DFT results

D1a WNi4, grain-boundary-free, perfectly rough surfaces (p = 0), orientationally averaged by PBEsol + a Boltzmann size-effect model (remark: not checked against measurements; its bulk resistivity comes from a calculation that missed its lab check) => resistivity at 295 K for a film thickness of 5 nm 40.6 μΩ·cm, resistivity at 295 K for a film thickness of 10 nm 33.9 μΩ·cm, resistivity at 295 K for a film thickness of 20 nm 30.6 μΩ·cm, resistivity at 295 K for a film thickness of 50 nm 28.7 μΩ·cm
indium zinc oxide (amorphous, 1 In per 5 Zn), Zn atom (bonded to 4 O; 3.95 Å from the defect) at interstitial H (charge -1; as H on metal; nearest metals Zn at 1.6 Å, In at 1.9 Å, Zn at 2.2 Å, Zn at 3.1 Å and In at 3.2 Å) by LAK on r²SCAN geometries (remark: such values missed their lab check; a learned potential made the glass; usually not the lowest form at this charge; includes a lasting rearrangement of the glass; the sign means little, as η is near 1) => QCC C_Q for Zn-67 23.2 MHz
C-type Y2O3, N_{O}, C1 geometry, q = +4 by HSE06 at r²SCAN's lattice => interatomic distance d_N–O from the defect N, averaged over 2 adjacent O atoms 1.350 Å
gallium zinc oxide (amorphous, 1 Ga per 1 Zn), nearest metal to an H on metal at an O vacancy holding two H (charge +2) by r²SCAN ΔSCF (remark: not checked against measurements; a learned potential made the glass; some sites include a lasting rearrangement of the glass) => site-to-site variation (1σ) in the Ga 2p core-level shift across the 7 sites where the atom in question is Ga 0.19 eV
boundary diffusion of As in fcc Rh along the Σ11 (113)[1-10] symmetric tilt boundary by RPBE (remark: the same calculation in r2SCAN missed its lab check) => energy of the segregated solute minus that at its most stable site in bulk Rh -0.45 eV
β-Ga2O3, Zr_{Ga}–O_{i} complex, charge 0, spin 1/2, on the Ga site with 6 O at a mean 2.00 Å, about C1 symmetry, nucleus: O with 3 Ga at 1.84 to 1.94 Å, 2.19 Å from the atom with the most spin by r²SCAN on HSE06 geometries (remark: this charge is never the stable one; in a test radical the isotropic part was over 25% off the all-electron value) => isotropic ¹⁷O hyperfine constant A_iso -50.3 MHz, electron–nuclear dipolar coupling constant T for ¹⁷O (A∥ = A_iso + 2T) -25.4 MHz
α-GeSe (Pnma, #62), Cu_{i} by HSE06 (remark: a lower state may be missing; less sure for a partly filled d or f shell; this method missed its lab check) => charge-state transition level (+/-) under the CBM 0.30 eV
bare Co(0001), C atom (in CH3N; bonded to 3 H and N) of the adsorbed product of the step NMe2* → NMe* + CH3* (earlier: NMe2 is adsorbed alone), coverage 1.19 per nm² by RPBE ΔSCF on r²SCAN+rVV10 geometries (remark: not checked against measurements; the product may have lower forms) => core-level C 1s binding-energy shift (relative to C bonded to 3 H and N in gaseous HNMe2, after adding the adsorbate-free surface's work function) -1.42 eV
Ag (Fm-3m, #225), H on an interstitial site at the 90° (edge) 1/2⟨110⟩ dislocation, b = 1/2⟨110⟩, ξ ∥ ⟨112⟩, (111) glide plane, defect repeated periodically every 9.9 Å along the line by PBEsol (remark: the same calculation in r2SCAN missed its lab check) => binding energy to the dislocation (positive = attractive) 0.09 eV
glassy WO3, reaction W-O + H2S → W-SH + H-O of one molecule with one W-O bond, representative scissile bond of 1.93 Å, attacked W center 6-fold coordinated by O, departing O 2-fold by W with a bond angle of 109° by r²SCAN+rVV10 (remark: this method missed its lab check on reaction energies; a learned potential made the glass; its cells are open ones, with large voids; the search is unsure in glasses with a metal; the attacked bond doesn't fully break) => reaction free energy (25 °C, 1 bar of each gas) 0.69 eV, reaction free energy (400 °C, 1 bar of each gas) 1.33 eV, reaction free energy (900 °C, 1 bar of each gas) 2.13 eV
c-BN, C_{N}–Mg_{B} complex, charge +1, spin 1/2, about C1 symmetry, nucleus: B with 4 N at 1.52 to 1.58 Å, 1.52 Å from the atom with the most spin by HSE06 (remark: probably depends on the cell's size) => C_Q(¹¹B) 0.37 MHz, η 0.34, atomic spin population (Voronoi partitioning) -0.006 electrons, l = 0 projected spin population in the atom's PAW sphere -0.003 electrons, integrated p spin density inside the atomic PAW sphere -0.008 electrons
indium gallium oxide (amorphous, 2 In per 1 Ga), O atom (bonded to 3 In and 1 Ga; 3.63 Å from the defect) at an O vacancy with one H 2.8 Å away (charge -1; as H on metal; the missing O was bonded to 2 In and 2 Ga; the metals nearest to the vacant site are In at 1.8 Å, Ga at 1.9 Å, In at 2.2 Å, Ga at 2.5 Å and Ga at 3.6 Å) by LAK on r²SCAN geometries (remark: such values missed their lab check; a learned potential made the glass; metals trap two of the electrons, and in HSE06 such forms are almost never as stable as charge +1; includes a lasting rearrangement of the glass; the sign means little, as η is near 1) => nuclear quadrupole coupling constant C_Q of ¹⁷O -3.54 MHz
heavily manganese-doped ZnO (P63mc, 6.25% of the zinc replaced, 2.6×10²¹ dopant atoms/cm³), r2SCAN cell size and shape kept as before doping, periodically spaced neutral dopants, local point group 3m by r2SCAN (remark: not checked against measurements) => mean nearest-neighbour distance of manganese 2.026 Å, shortest Mn nearest-neighbor distance 2.022 Å, longest first-neighbour distance around the manganese atom 2.040 Å, off-centre displacement of manganese 0.01 Å, total spin moment per impurity 5 Bohr magnetons, mean undoped-host bond length at the substitution site 1.973 Å
reaction Ir(C2H4)2(Cp)* → Ir(C2H4)(Cp)* + C2H4* on Ir(211) by harmonic transition-state theory on r²SCAN+rVV10//rev-vdW-DF2 (remark: the same calculation in rev-vdW-DF2 missed its lab check on barriers; an adsorbate's ring lies on the surface, and has nearly left its metal; it probably has a faster way to split; only an estimate, as no saddle converged; further bonds break past the saddle) => log₁₀ of the forward rate constant k_f (s⁻¹) at 200 °C 9.8, log₁₀ of the forward rate constant k_f (s⁻¹) at 300 °C 10.3, log₁₀ of the forward rate constant k_f (s⁻¹) at 400 °C 10.7, common logarithm of the rate constant of the back reaction in s⁻¹ per site, at 300 °C and unit coverages 6.8
single Pd atom adsorbed on the bare (-111) surface of monoclinic HfO2 by HSE06+D3(BJ)//r²SCAN+rVV10 (remark: the same calculation in r2SCAN+rVV10 missed its lab check on metal adatoms) => ΔE_ads from the free atom (negative = exothermic) -1.914 eV
aqueous conversion of [TiO(C3H3O4)(H2O)3]⁺ (distorted octahedral, singlet, ligand bound by 2 carboxyl O, protonated at carboxyl O) to [Ti(C3H3O4)(OH)2(H2O)3]⁺ (octahedral, singlet, ligand bound by 1 carboxyl O, protonated at carboxyl O), balanced by liquid water; ligand, in any protonation state: malonate by r²SCAN-D4/SMD//B3LYP-D4 with no outer waters (remark: not checked against measurements) => change in standard Gibbs free energy at 25 °C -9.6 kJ/mol
wurtzite AlN (P63mc), Li on Al's site next to a vacancy of N, charge +2, spin 1/2, about Cs symmetry, nucleus: Al with 4 N at 1.87 to 1.88 Å, 1.88 Å from the atom with the most spin by PBEsol on HSE06 geometries (remark: the isotropic part lacks core polarization) => ²⁷Al Fermi contact coupling A_iso -18.2 MHz, axial part b of the aluminum-27 hyperfine interaction (A∥ = A_iso + 2b) 0.96 MHz
Mo (Im-3m, #229), interstitial H paired with Cu substituting for Mo, 108-site cell, d_pair = 3.60 Å, 1 host neighbor in common, CN(H–Mo) = 4 by r2SCAN => relaxation volume change ΔV_rel on pairing 0.1 Å^3, largest shift in position of any host atom 0.09 Å, QTAIM atomic charge q(Cu) -0.38 e, shortest copper-molybdenum distance 2.74 Å, Cu off-site displacement 0.02 Å, QTAIM atomic charge q(H) -0.52 e
ZnTe (F-43m), interstitial H, charge -1 by PBEsol => H–Te distance (6th nearest Te atom) 3.17 Å
diamond-cubic Ge (Fd-3m), interstitial Ti, at the measured lattice, charge +2, spin 1, about C3v symmetry, nucleus: Ge with 4 Ge at 2.44 to 2.52 Å and 1 Ti at 2.92 Å, 2.92 Å from the atom with the most spin, mean of 3 alike by PBEsol on HSE06 geometries (remark: the isotropic part lacks core polarization) => isotropic ⁷³Ge hyperfine constant -0.67 MHz, ⁷³Ge axial hyperfine parameter b (defined by A∥ = a + 2b) -2.04 MHz
tantalum-doped α-Ga2O3 (R-3c), 3.12% Ga-site substitution, 1.3×10²¹ cm⁻³, periodic array of neutral dopants, undoped r2SCAN lattice, site symmetry 1, no SOC by LAK on r²SCAN geometries (remark: not checked against measurements; another form is close in energy, and other methods may prefer it) => total spin moment per impurity 1.02 Bohr magnetons, local magnetic moment of Ta 0.73 Bohr magnetons, magnetic moment on the neighbours of Ta 0.03 Bohr magnetons
reaction Ru(C2H5)Cp(CO)2* → Ru(C2H4)Cp(CO)2* + H* on Ru(10-11) by rev-vdW-DF2 (remark: the barrier may be far too high, as the path may not begin at the reactant's lowest pose) => ΔZPE‡ (forward) -0.10 eV
clean Si(001)-2×1, band of the bend of SiH bonded to Ge and two Si (2 modes per cell) at the reacting site after the step SiH3CH3(g) → SiH2CH3* + H* (at the two atoms of one dimer (bare Si and bare Ge)), 2.4 nm² cell by r²SCAN+rVV10 (remark: not checked against measurements; the product may have lower forms) => infrared intensity I_⊥ (per cell, field perpendicular to the surface plane) 0.4 km/mol
In-Ga-Zn oxide (amorphous, 3:1:1 metal atomic ratio), In atom (bonded to 6 O; 3.69 Å from the defect) at an O vacancy holding one H (charge -1; as H on metal; the missing O was bonded to 2 In and 1 Ga; nearest metals In at 2.0 Å, Ga at 2.2 Å, In at 2.3 Å, In at 3.4 Å and Ga at 3.6 Å) by r2SCAN (remark: not checked against measurements; a learned potential made the glass; metals trap two of the electrons, and in HSE06 such forms are almost never as stable as charge +1; without the cell's charged background, about 0.2 eV higher per unit of positive charge; with the core hole its sign may differ) => initial-state In 1s core-level binding energy shift relative to the In average in the defect-free film -0.43 eV, initial-state chemical shift of the In 1s XPS binding energy from the same atom's defect-free value -0.11 eV